Calculated properties

Crystal, System, Method, net atomic charge of zirconium from intrinsic atomic orbitals [e], Intrinsic atomic orbital charge on the nitrilotriacetate ligand [e], OH ligand charge (IAO) [e], ⟨q_IAO⟩ of the H₂O ligands [e], Most positive H atomic charge (IAO) [e]
[Zr(C6H6NO6)(OH)(H2O)3] in water, "dodecahedral, singlet, ligand bound by 1 amine N and 3 carboxyl O; ligand, in any protonation state: nitrilotriacetate", ωB97M-V/SMD//B3LYP-D4 with no outer waters, 1.71, -1.80, -0.45, 0.18, 0.442